Li5AgO2S (P4/mmm) by r²SCAN -> CBM effective mass 0.81 m₀
beta′-AgZn by PBEsol+SOC -> DOS near E_F (about ±0.2 eV) 0.239 states/eV per atom, avg. Fermi velocity v_F 14.09 10⁵ m/s
In3GaAl2N6 (Cm, no. 8), +2.4% biaxial (001) strain at constant perpendicular cell length by r²SCAN -> CBM effective mass 0.14 m₀
ordered CuAl0.5Ga0.5O2 (P-3m1, no. 164) by GGA-PBE -> mass per unit volume 5.534 g/cc, mean NN distance 1.899 Å, a 2.946 Å, unit-cell parameter c 11.49 Å, avg. NN distance at the Al site (6 neighbors) 1.950 Å